At the scalar-relativistic MP2 level, an isolated Li⁰–Be⁰ atom pair (for the lowest-energy unrestricted determinant found) (remark: unlike r2SCAN's) shows a N↑ − N↓ at 0.25 Å separation of 1.

According to scalar-relativistic r2SCAN, an isolated pair of neutral Ga and Kr atoms (lowest electronic state found, spin-unrestricted) has a N↑ − N↓ at 0.25 Å separation of 1, a N↑ − N↓ at 0.3 Å separation of 1, a N↑ − N↓ at 0.35 Å separation of 1, a N↑ − N↓ at 0.4 Å separation of 1, a N↑ − N↓ at 0.45 Å separation of 1 and a N↑ − N↓ at 0.5 Å separation of 1.

According to scalar-relativistic LDA, an isolated Si⁰–Os⁰ atom pair (for the lowest-energy unrestricted determinant found) (remark: unlike r2SCAN's) has a N↑ − N↓ at 0.6 Å separation of 0.00 and a N↑ − N↓ at 0.8 Å separation of 0.00.

At the scalar-relativistic r2SCAN level, an isolated Pd⁰–Au⁰ atom pair (for the lowest-energy unrestricted determinant found) shows a N↑ − N↓ at 0.4 Å separation of 3, a N↑ − N↓ at 0.6 Å separation of 1, a N↑ − N↓ at 0.7 Å separation of 1, a N↑ − N↓ at 0.8 Å separation of 1, a N↑ − N↓ at 0.9 Å separation of 1 and a N↑ − N↓ at 1 Å separation of 1.

At the scalar-relativistic r2SCAN level, an isolated Mo⁰–Lu⁰ atom pair (for the lowest-energy unrestricted determinant found) (remark: spin-contaminated, so the true ground state's may differ) shows a N↑ − N↓ at 2.2 Å separation of 3.

At the scalar-relativistic Hartree-Fock level, an isolated pair of neutral Ni and Pt atoms (lowest electronic state found, spin-unrestricted) (remark: unlike r2SCAN's) shows a N↑ − N↓ at 0.6 Å separation of 2, a N↑ − N↓ at 0.7 Å separation of 2, a N↑ − N↓ at 0.8 Å separation of 2, a N↑ − N↓ at 0.9 Å separation of 2, a N↑ − N↓ at 1 Å separation of 2 and a N↑ − N↓ at 1.4 Å separation of 4.

At the scalar-relativistic ωB97M-V level, an isolated Ni⁰–Kr⁰ atom pair (for the lowest-energy unrestricted determinant found) (remark: unlike r2SCAN's) shows a N↑ − N↓ at 0.5 Å separation of 0.00.

According to scalar-relativistic PBE0, an isolated pair of neutral B and In atoms (lowest electronic state found, spin-unrestricted) (remark: unlike r2SCAN's) has a N↑ − N↓ at 0.35 Å separation of 0.00.

According to scalar-relativistic Hartree-Fock, an isolated pair of neutral Mg and Mn atoms (lowest electronic state found, spin-unrestricted) (remark: unlike r2SCAN's) has a N↑ − N↓ at 0.3 Å separation of 3, a N↑ − N↓ at 0.35 Å separation of 3, a N↑ − N↓ at 0.9 Å separation of 3, a N↑ − N↓ at 1 Å separation of 3, a N↑ − N↓ at 1.1 Å separation of 3 and a N↑ − N↓ at 1.2 Å separation of 5.

According to scalar-relativistic r2SCAN, an isolated Ru⁰–Bi⁰ atom pair (for the lowest-energy unrestricted determinant found) has a N↑ − N↓ at 0.9 Å separation of 3, a N↑ − N↓ at 1 Å separation of 3, a N↑ − N↓ at 1.1 Å separation of 3, a N↑ − N↓ at 1.2 Å separation of 3, a N↑ − N↓ at 1.3 Å separation of 3 and a N↑ − N↓ at 1.4 Å separation of 1.

According to scalar-relativistic CCSD(T), an isolated Al⁰–Se⁰ atom pair (for the lowest-energy unrestricted determinant found) (remark: unlike r2SCAN's) has a N↑ − N↓ at 0.3 Å separation of 1 and a N↑ − N↓ at 0.35 Å separation of 1.

At the scalar-relativistic CCSD(T) level, an isolated pair of neutral Os and Au atoms (lowest electronic state found, spin-unrestricted) (remark: unlike r2SCAN's) shows a N↑ − N↓ at 1.5 Å separation of 1.

According to scalar-relativistic r2SCAN, an isolated Al⁰–Ni⁰ atom pair (for the lowest-energy unrestricted determinant found) has a N↑ − N↓ at 2 Å separation of 1.

According to scalar-relativistic r2SCAN, an isolated N⁰–Na⁰ atom pair (for the lowest-energy unrestricted determinant found) has a N↑ − N↓ at 0.3 Å separation of 2, a N↑ − N↓ at 0.35 Å separation of 2, a N↑ − N↓ at 0.4 Å separation of 2, a N↑ − N↓ at 0.45 Å separation of 2, a N↑ − N↓ at 0.5 Å separation of 2 and a N↑ − N↓ at 0.6 Å separation of 2.

At the scalar-relativistic ωB97M-V level, an isolated Ru⁰–Rh⁰ atom pair (for the lowest-energy unrestricted determinant found) (remark: unlike r2SCAN's) shows a N↑ − N↓ at 0.6 Å separation of 3, a N↑ − N↓ at 1.8 Å separation of 1 and a N↑ − N↓ at 2 Å separation of 3.

According to scalar-relativistic ωB97M-V, an isolated Br⁰–Ru⁰ atom pair (for the lowest-energy unrestricted determinant found) (remark: unlike r2SCAN's) has a N↑ − N↓ at 1 Å separation of 1 and a N↑ − N↓ at 1.5 Å separation of 1.

According to scalar-relativistic MP2, an isolated Al⁰–Au⁰ atom pair (for the lowest-energy unrestricted determinant found) (remark: unlike r2SCAN's) has a N↑ − N↓ at 0.6 Å separation of 0.00, a N↑ − N↓ at 1 Å separation of 4 and a N↑ − N↓ at 1.2 Å separation of 0.00.

According to scalar-relativistic r2SCAN, an isolated Rb⁰–Sr⁰ atom pair (for the lowest-energy unrestricted determinant found) has a N↑ − N↓ at 0.3 Å separation of 1, a N↑ − N↓ at 0.35 Å separation of 1, a N↑ − N↓ at 0.4 Å separation of 1, a N↑ − N↓ at 0.45 Å separation of 1, a N↑ − N↓ at 0.5 Å separation of 1 and a N↑ − N↓ at 0.6 Å separation of 1.

At the scalar-relativistic CCSD(T) level, an isolated pair of neutral C and Ca atoms (lowest electronic state found, spin-unrestricted) (remark: unlike r2SCAN's) shows a N↑ − N↓ at 0.15 Å separation of 2 and a N↑ − N↓ at 1.8 Å separation of 4.

At the scalar-relativistic Hartree-Fock level, an isolated Zn⁰–Ta⁰ atom pair (for the lowest-energy unrestricted determinant found) (remark: unlike r2SCAN's) shows a N↑ − N↓ at 0.8 Å separation of 5.

At the scalar-relativistic ωB97M-V level, an isolated Rb⁰–Hf⁰ atom pair (for the lowest-energy unrestricted determinant found) (remark: unlike r2SCAN's) shows a N↑ − N↓ at 0.5 Å separation of 1.

At the scalar-relativistic MP2 level, an isolated Si⁰–Rb⁰ atom pair (for the lowest-energy unrestricted determinant found) (remark: unlike r2SCAN's) shows a N↑ − N↓ at 0.45 Å separation of 1 and a N↑ − N↓ at 1 Å separation of 1.

According to scalar-relativistic Hartree-Fock, an isolated Al⁰–Sn⁰ atom pair (for the lowest-energy unrestricted determinant found) (remark: unlike r2SCAN's) has a N↑ − N↓ at 0.3 Å separation of 1 and a N↑ − N↓ at 2 Å separation of 3.

At the scalar-relativistic PBE0 level, an isolated Fe⁰–Cd⁰ atom pair (for the lowest-energy unrestricted determinant found) (remark: unlike r2SCAN's) shows a N↑ − N↓ at 1.4 Å separation of 4.

According to scalar-relativistic r2SCAN, an isolated S⁰–Ni⁰ atom pair (for the lowest-energy unrestricted determinant found) (remark: spin-contaminated, so the true ground state's may differ) has a N↑ − N↓ at 0.2 Å separation of 0.00.

According to scalar-relativistic CCSD(T), an isolated Rh⁰–Bi⁰ atom pair (for the lowest-energy unrestricted determinant found) (remark: unlike r2SCAN's) has a N↑ − N↓ at 1.5 Å separation of 0.00 and a N↑ − N↓ at 2.4 Å separation of 0.00.

According to scalar-relativistic r2SCAN, an isolated C⁰–Cs⁰ atom pair (for the lowest-energy unrestricted determinant found) has a N↑ − N↓ at 1.6 Å separation of 1, a N↑ − N↓ at 1.8 Å separation of 1, a N↑ − N↓ at 2 Å separation of 3 and a N↑ − N↓ at 2.2 Å separation of 3.

According to scalar-relativistic CCSD(T), an isolated He⁰–Xe⁰ atom pair (for the lowest-energy unrestricted determinant found) (remark: less sure, as one determinant describes the pair poorly; unlike r2SCAN's) has a N↑ − N↓ at 0.125 Å separation of 0.00.

According to scalar-relativistic ωB97M-V, an isolated pair of neutral Kr and Ir atoms (lowest electronic state found, spin-unrestricted) (remark: unlike r2SCAN's) has a N↑ − N↓ at 0.35 Å separation of 1 and a N↑ − N↓ at 2.4 Å separation of 1.

According to scalar-relativistic LDA, an isolated Sr⁰–Nb⁰ atom pair (for the lowest-energy unrestricted determinant found) (remark: unlike r2SCAN's) has a N↑ − N↓ at 1.8 Å separation of 1 and a N↑ − N↓ at 2 Å separation of 1.

At the scalar-relativistic r2SCAN level, an isolated pair of neutral Ge and Ba atoms (lowest electronic state found, spin-unrestricted) shows a N↑ − N↓ at 2.4 Å separation of 2 and a N↑ − N↓ at 2.6 Å separation of 2.

According to scalar-relativistic r2SCAN, an isolated pair of neutral As and Pb atoms (lowest electronic state found, spin-unrestricted) has a N↑ − N↓ at 0.9 Å separation of 1, a N↑ − N↓ at 1 Å separation of 1, a N↑ − N↓ at 1.1 Å separation of 1, a N↑ − N↓ at 1.2 Å separation of 1, a N↑ − N↓ at 1.3 Å separation of 1 and a N↑ − N↓ at 1.4 Å separation of 1.